Computed values

rev-vdW-DF2 gives an ordered monolayer of the thiol C4H10S (R-SH → RS* + H*, R = butyl, H* on a surface anion) on bare rutile TiO2(110) (coverage 5.23 molecules nm⁻², 2 per surface cell) (remark: this kind of calculation missed its lab check; sensitive to the slab's thickness; not every molecule is bonded to the surface; protons moved, so the layer isn't quite the equation's product) a film thickness from the topmost atom of the uncoated substrate to the topmost atom of the monolayer, ignoring hydrogen of 6.6 Å.
r²SCAN+rVV10 predicts that polar orthorhombic (Pca21) Hf0.5Zr0.5O2 with Mg on 3.12% of the cation sites and compensating vacancies on 1.56% of the O sites ((111) film, equibiaxial strain -2%, one SQS realization, cell contents Zr16Hf15MgO63) has a V per cation of 32.80 Å^3, an average polar anion displacement relative to the fluorite structure of 0.282 Å and a mean of the two in-plane normal stresses (positive in tension) of -7.8 GPa.
r²SCAN+rVV10//rev-vdW-DF2 gives the reaction CH2NH* → CH2N* + H* on Si-terminated CoSi2(111) (remark: not checked against measurements) a reaction energy E_rxn, non-interacting separate adsorbates of 0.13 eV.
ωB97M-V//ωB97X-D3(BJ) gives gaseous HfCl3(OMe) (name: trichloro(methoxo)hafnium) a Hf 5d component of the MO hosting the attached electron after geometry relaxation of the anion of 59 %, a Hf 6s component of the MO hosting the attached electron after geometry relaxation of the anion of 26 %, a Cl 3p component of the MO hosting the attached electron after geometry relaxation of the anion of 6 %, a share of the attached electron's orbital in the relaxed anion not accounted for by the isolated atoms' occupied shells of 7 % and a r_rms of the extra electron's orbital in the relaxed anion of 1.8 Å.
DFT-PBEsol gives vacancy-assisted diffusion of substitutional Na on Zn sites in zinc(II) oxide (ZnO) (path: the lowest for long-range travel within one plane, charge -3) (remark: the pair may not be bound; a rival form or path lies close; not checked against measurements) a lowest principal value of the elastic dipole difference, saddle point minus orientation-averaged ground state (positive = expansive) of -9.3 eV, an intermediate principal component of the activation elastic dipole, saddle point minus orientation-averaged ground state (positive if it expands the crystal) of -3.0 eV and a largest principal value of the saddle-point elastic dipole tensor relative to the orientationally averaged ground-state dipole tensor (positive for lattice expansion) of -0.5 eV.
ωB97M-V//ωB97X-D3(BJ) gives the gas-phase dissociation MoO2(acac) → MoO(acac) + O (acac: acetylacetonato) (remark: not checked against measurements; a ground state's spin is unsure) a ΔE_diss(0 K) of 6.37 eV.
r²SCAN + a Boltzmann size-effect model predicts that MgAg2Cd (space group Fm-3m, no. 225) (J ⟂ [1-10] within the (110) surface plane, single crystal, Fuchs-Sondheimer-type diffuse surfaces with p = 0) (remark: not checked against measurements; its bulk resistivity comes from a calculation that missed its lab check) has an electrical resistivity as a 5 nm thin film at 295 K of 9.97 μΩ-cm, an electrical resistivity as a 10 nm thin film at 295 K of 7.64 μΩ-cm and an electrical resistivity as a 20 nm thin film at 295 K of 6.20 μΩ-cm.
r²SCAN + Landauer transport gives the Σ3 (55-1)/(117)[1-10] asymmetric tilt grain boundary in fcc Rh (remark: this method missed its lab check) a resistance–area product (RA) of 0.305 fΩ m², an average probability that an electron coming from the (55-1) grain is reflected of 40.9 %, an average probability that an electron coming from the (117) grain is reflected of 42.5 % and an area-normalized Landauer conductance of 1.365 ×10¹⁵ S/m².
r²SCAN-D4//ωB97X-D3(BJ) predicts that gaseous SeF6 (name: selenium hexafluoride) (remark: not checked against measurements) has an IP_vert of 14.34 eV, an adiabatic ionization energy (cation is a weakly bound complex of fragments) of 14.23 eV, a vertical electron affinity of 1.57 eV and an anion vertical detachment energy of 4.44 eV.
DD-PBE0 on HSE06 geometries gives Al on Hf's site next to N on O's site in monoclinic HfO2 (space group P21/c) (charge +1, spin 1/2, on the O site with 3 Hf at a mean 2.08 Å, about C1 symmetry, nucleus: O with 3 Hf at 2.06 to 2.11 Å, 2.62 Å from the atom with the most spin) (remark: this charge is never the stable one) an isotropic hyperfine parameter a for ¹⁷O of -6.01 MHz, a ¹⁷O dipolar hyperfine coupling T (A∥ = a_iso + 2T) of -2.87 MHz, a ¹⁷O NQCC of 1.06 MHz and a Voronoi spin population of the atom of 0.016 electrons.
PBEsol ΔSCF on r²SCAN+rVV10 geometries gives a C atom (in C6H5S; bonded to 2 C and S, and to Mo of the surface) of reacted PhSH (split into C6H5S (on Mo) and H (on Mo)) on bare Mo(110) surface (at a coverage of 0.89/nm²) (remark: not checked against measurements; other products may be lower) a core-level C 1s binding-energy shift (relative to C bonded to 2 C and S in gaseous PhSH, after adding the adsorbate-free surface's work function) of -1.88 eV.
ωB97M-V//ωB97X-D3(BJ) predicts that the gas-phase ion-pair formation e⁻ + Ru(EtCp)Me(CO)2 → Ru(EtCp)(CO)2⁺ (rearranged) + CH3⁻ + e⁻ (remark: not checked against measurements) has a thermodynamic threshold (T = 0 K) of 8.82 eV.